First-principles data

Calculations on the reaction O-H* + BCl3 + NMe3 → O-BCl2* + NMe3·HCl (first ligand exchange) on α-cristobalite SiO2(101) with a single-silanol density of 4.9 nm⁻² (1.63 nm² surface cell) with HSE06-D3(BJ)//r2SCAN+rVV10 with a CCSD(T) cluster correction (remark: not checked against measurements) yield a pre-reaction co-adsorption energy of both molecules, negative if bound of -2.29 eV.
With HSE06-D3(BJ)//r2SCAN+rVV10, we obtain for the etch step (*N)2SiF2 + HF(g) + NH3(g) → (*N)SiF3 + *NH + NH3(g) (HF breaking the Si-N back bond, with NH3 as the proton's relay; once the site has reacted with 1 HF) on a-Si3N4 surface at coverages of 4.3 nm⁻² for NH2 and 4.3 nm⁻² for NH (at the Si atom initially bonded to two F (1.59, 1.60 Å) and two N (1.71, 1.73 Å), 1.71 Å bond cleaved, 1.16 nm² surface cell) (remark: not checked against measurements; one patch of a glass that a learned potential made; one site of one small amorphous model; the surface is metastable, as it has a lower form) a ΔE_ads of the co-adsorbed reactant pair (negative if favorable) of -1.23 eV and a ΔE_rxn (separated reactants → separated products, best site found) of -1.39 eV.
With HSE06-D3(BJ)//r2SCAN+rVV10 with a ωB97M-V cluster correction, we obtain for the etch step (*Si)2(*SiH)Si(NH2) + HF(g) + H2O(g) → (*Si)(*SiH)SiF(NH2) + *SiH + H2O(g) (HF breaking the Si-Si back bond, with H2O as the proton's relay) on Si(100)-2×1 with each dimer capped by one NH2 and one H and all NH2 aligned along one side of the row (1.18 nm² supercell) (remark: not checked against measurements) a ΔE_ads of the co-adsorbed reactant pair (negative if favorable) of -1.28 eV.
With r2SCAN+rVV10, we obtain for the etch step (*NH)2(*O)Si(OH) + HF(g) + H2O(g) → (*NH)(*O)SiF(OH) + *NH2 + H2O(g) (HF breaking the Si-N back bond, with H2O as the proton's relay) on amorphous Si2N2O with 1.7 NH2, 3.4 OH and 3.4 NH per nm² (at the Si that starts bonded to O at 1.62, O at 1.66, N at 1.70 and N at 1.73 Å, whose 1.73 Å bond breaks, 1.18 nm² cell) (remark: not checked against measurements; one patch of a glass that a learned potential made; one site of one small amorphous model; the surface is metastable, as it has a lower form) a ΔE_ads of the co-adsorbed reactant pair (negative if favorable) of -1.68 eV.